When vacancy-mediated Li diffusion in Ni2Al3 (P-3m1, #164) (replacing aluminum, with an aluminum-site vacancy as its partner) is calculated with r²SCAN (remark: not checked against measurements; the host rearranges differently round the pair and the lone vacancy; in the lowest pair an atom of Ni has filled the Al vacancy and left its own site empty), the solute–vacancy binding enthalpy at 0 K (positive when the pair is bound) is 0.15 eV.